DFT results

formula, system, functional, minimum bond angle θ(Cl–W–O) [°], widest Cl–W–O angle [°], angle subtended at W by two O atoms [°]
gaseous WOCl4(thf)⁺, "doublet, cation of: tetrachlorooxo(tetrahydrofuran)tungsten", ωB97X-D3(BJ), 82, 171, 88